Computed values

## C5N4 in R3c
HSE06+D3 results
calculated lowest direct bandgap: 7.680 eV

## IrBiSe in P213, +1.6% uniaxial strain along [111]
LDA results
calculated lowest direct bandgap: 0.999 eV

## Zn2OCl2 in Fddd
HSE06 results
calculated lowest direct bandgap: 3.978 eV
hole conductivity effective mass (directional harmonic mean): 1.347 mₑ

## Cs₂UO₂Cl₄ (dicesium uranyl tetrachloride) in C2/m, monoclinic, +0.75% biaxial strain parallel to (001)
HSE06 results
calculated lowest direct bandgap: 4.226 eV

## Sc₂Ge₂O₇ (scandium pyrogermanate) in C2/m, monoclinic, external pressure of 9 GPa
DSH results
calculated lowest direct bandgap: 7.976 eV

## Na₂LaYS₄ in P2/m, monoclinic, lattice fixed to that of Na₂LaYSe₄
TPSSh results
calculated lowest direct bandgap: 3.412 eV

## Ba2SrHf3O9 in P4/mmm
PBEsol results
calculated lowest direct bandgap: 3.806 eV

## GeSiO4 in Fdd2, +1.5% uniaxial strain along [001]
HSE06 results
calculated lowest direct bandgap: 6.393 eV